| compound | symmetry | system | functional | remark | result |
|---|---|---|---|---|---|
| tetragonal NbCu3 | I4/mmm | - | PET-OMAD-S (machine-learned potential) | - | ΔEf 0.09 eV per atom |
| trigonal Cu2HfP2 | P-3m1 | at 8 GPa | hybrid DFT (HSE06) | - | min. optical phonon freq. at Γ (imag. as negative) 124.0 cm-1 |
| tetragonal CaAgCuSi2 | I-4m2 | at 4.5 GPa | r²SCAN+SOC | - | DOS within ~0.2 eV of EF 0.258 states/eV per atom |
| monoclinic NbV3Pd8 | C2/m | on the lattice of Ta3NbPd8 | DFT-PBEsol | doubtful | average nearest-neighbor distance 2.720 Å; mean bond length between the V site and its 12 nearest neighbours 2.773 Å |
| GaBrI2 | C2/m | - | rVV10 | - | ΔEf -0.89 eV per atom |
| trigonal CaMn2O8 | P-3m1 | - | optB86b-vdW+U | - | theoretical bandgap energy 1.60 eV |
| hexagonal ordered Sn0.5Ge0.5 | P6_3mc | - | DFT-PBEsol | without LO-TO splitting | maximum zone-center phonon frequency (no LO-TO splitting) 232 cm-1 |
| cubic aluminum vanadate | F-43m | - | DD-RSH-CAM | - | theoretical bandgap energy 8.22 eV |